Simulation summary

a collision-limit estimate on CCSD(T)//PBE0-D3(BJ) run on gas-phase reaction ScPh3 → ScPh2 + Ph (remark: not checked against measurements) finished: upper-bound log10 k(p→∞) at 200 °C, with k in s⁻¹ = -20.1, upper-bound log10 k(p→∞) at 300 °C, with k in s⁻¹ = -13.1, upper-bound log10 k(p→∞) at 400 °C, with k in s⁻¹ = -8.2
a collision-limit estimate on ωB97M-V//PBE0-D3(BJ) run on gas-phase reaction Sn(NMe2)2(OiPr)2 → Sn(NMe2)(OiPr)2 + NMe2 (remark: not checked against measurements; unsure, as CCSD(T) disagrees) finished: upper-bound log10 k(p→∞) at 200 °C, with k in s⁻¹ = -6.0, upper-bound log10 k(p→∞) at 300 °C, with k in s⁻¹ = -1.3, upper-bound log10 k(p→∞) at 400 °C, with k in s⁻¹ = 2.0
a collision-limit estimate on ωB97M(2)//PBE0-D3(BJ) run on the gas-phase reaction PbMe4 → PbMe3 + Me (remark: not checked against measurements) finished: upper-bound log10 k(p→∞) at 200 °C, with k in s⁻¹ = -8.4, upper-bound log10 k(p→∞) at 300 °C, with k in s⁻¹ = -3.6, upper-bound log10 k(p→∞) at 400 °C, with k in s⁻¹ = -0.3
a collision-limit estimate on ωB97M(2)//PBE0-D3(BJ) run on gas-phase reaction [GaMe2I]2 → 2 GaMe2I (remark: not checked against measurements) finished: upper-bound log10 k(p→∞) at 200 °C, with k in s⁻¹ = 8.6, upper-bound log10 k(p→∞) at 300 °C, with k in s⁻¹ = 10.4, upper-bound log10 k(p→∞) at 400 °C, with k in s⁻¹ = 11.6